DFT results

Q: What does HISS give for NiW3B4 [Cm] (sheared by +5.4% between the [100] and [010] axes)?
A: The theoretical band gap is 0.00 eV.

Task: estimate the DFT-r2SCAN result for TaCuGa2 [P4/mmm].
Answer: lattice constant a 3.926 Å, lattice constant c 3.783 Å, density 10.93 g/cm³ and mean distance to the nearest neighbour 2.726 Å

Q: What does N12 give for CuAgGeS2Te [Cm]?
A: The hole mass (harmonic mean over directions) is 0.240 m_e.

Task: estimate the DFT-HSE06 result for B2 AuMg [Pm-3m] (+1.5% biaxial strain in the (001) plane).
Answer: theoretical band gap 0.00 eV

Task: estimate the MS-PBEl result for Ca3PbSe4 [Pmmm].
Answer: volume 27.9 Å³ per atom

Task: estimate the DFT-HSE06 result for MgIrAgAl [F-43m].
Answer: elastic constant C44 76.02 GPa, Poisson's ratio (Hill average) 0.351, longitudinal speed of sound in a polycrystal 4.582 km/s, transverse speed of sound in a polycrystal 2.196 km/s and elastic Debye temperature 296.8 K

Q: What does DFT-PBEsol give for ZnHfN2 [R-3m]?
A: The hole mass (harmonic mean over directions) is 0.583 m_e, the shear modulus (Hill average) is 56.34 GPa, the Young's modulus (Hill average) is 155.3 GPa, the elastic constant C11 is 456.6 GPa and the elastic constant C12 is 139.4 GPa.

Q: What does r²SCAN+rVV10 give for Sr2HfZrO6 [Pm]?
A: The formation energy is -3.49 eV per atom.

Q: What does r²SCAN+SOC give for WRu3Al2 [P4/mmm] (biaxial ε_∥ = -2%, (100) plane)?
A: The volume is 13.6 Å³ per atom.

Task: estimate the MACE-MPA-0 (machine-learned potential) result for RuNi2Ge4 [R-3m].
Answer: shear modulus (Hill average) 37.35 GPa, Young's modulus (Hill average) 102.1 GPa, elastic constant C11 147.3 GPa, elastic constant C12 116.2 GPa, elastic constant C13 96.90 GPa and elastic constant C33 248.4 GPa

Task: estimate the MACE-MPA-0 (machine-learned potential) result for HfCo2Ga [Fm-3m] ([111] axis strained uniaxially by -3%).
Answer: energy relative to the unstrained cell 12.41 meV/atom and uniaxial stress, positive in tension -10.22 GPa

Task: estimate the PET-OMAD-S (machine-learned potential) result for Ta2PdRh3Al2 [I4mm].
Answer: volume 14.4 Å³ per atom

Q: What does DFT-r2SCAN give for AlGeO3 [P-31m] (10 GPa) (remark: without LO-TO splitting)?
A: The highest zone-center phonon is 868 cm⁻¹.

Q: What does DFT-r2SCAN give for TaNb2Si6 [C222]?
A: The lattice constant a is 4.790 Å, the lattice constant b is 8.296 Å, the lattice constant c is 6.571 Å, the density is 6.808 g/cm³ and the mean distance to the nearest neighbour is 2.571 Å.

Task: estimate the PET-MAD-S 1.6+D3(BJ) (machine-learned potential) result for Al4PAs3 [P-4m2] (biaxial ε_∥ = +3%, (001) plane).
Answer: volume 22.6 Å³ per atom

Task: estimate the PET-OMat-S (machine-learned potential) result for NbIrCuAl [F-43m].
Answer: formation energy -0.47 eV per atom